First-principles data

Crystal & Space group & System & Theory & Remark & Result \\
\hline
Si & Fd-3m & ordered substitutional alloy with As occupying 1/32 of the Si sites, I-43m Si$_{31}$As cell, zero net charge, [111] tensile loading, transverse and shear stresses relaxed & DFT (r2SCAN) & not checked against measurements; run without spin, though a magnetic state lies lower at the highest stress; earlier instabilities weren't tested & ideal tensile strength (first maximum of the true stress) 18.9 GPa; engineering tensile strain at peak stress 17.5 %; change in ideal tensile strength relative to the pure host -11.6 % \\
fcc Al Σ5(210)[001] symmetric tilt grain boundary with substitutional Hg & - & one Hg atom per 0.18 nm² of GB area, tension normal to the GB at 0 K, lateral lattice parameters fixed, 32-site bicrystal, minimum width 4.0 Å, GB spacing 15 Å & DFT (r2SCAN) & not checked against measurements; usually a few % past an instability & theoretical tensile strength (peak normal stress) 6.6 GPa \\
cubic TiN & Fm-3m & under uniaxial tension along [110], all other stress components relaxed & RPBE & the same calculation in r2SCAN missed its lab check; in r2SCAN an instability sets in before the peak & ideal tensile strength (first maximum of the true stress) 48.1 GPa \\
GaAs & F-43m & under a constant hydrostatic tension of 2 GPa, in tension along [111], other stresses relaxed, stress and strain counted from the hydrostatic state & DFT (r2SCAN) & not checked against measurements & ideal tensile strength (first maximum of the true stress) 10.8 GPa; engineering tensile strain at peak stress 13.8 % \\
tetragonal Ru$_{2}$Al$_{3}$ & I4/mmm & Os$_{2}$Al$_{3}$-type crystal, [001] tensile test, cell otherwise free to relax & RPBE & the same calculation in r2SCAN missed its lab check & ideal tensile strength (first maximum of the true stress) 14.3 GPa \\
interstitial O at the Σ5 (210)[001] symmetric tilt grain boundary in fcc Cu & - & one O atom per 0.14 nm² of GB area, tension normal to the GB at 0 K, lateral lattice parameters fixed, 30-site bicrystal, minimum width 3.6 Å, GB spacing 12 Å & DFT-PBEsol & not checked against measurements; a rearranged structure's, as it gave way in part first, so it may depend much on the loading steps; usually a few % past an instability & theoretical tensile strength (peak normal stress) 12.7 GPa \\
cubic InP & F-43m & under uniaxial tension along [221], all other stress components relaxed & DFT (r2SCAN) & this method missed its lab check & ideal tensile strength (first maximum of the true stress) 12.2 GPa; ideal strength to Young's modulus ratio 0.119 \\
hexagonal TaN & P-6m2 & WC-type crystal, [2-1-10] tensile test, cell otherwise free to relax & DFT (r2SCAN) & this method missed its lab check & ideal tensile strength (first maximum of the true stress) 67.3 GPa; ideal strength to Young's modulus ratio 0.113 \\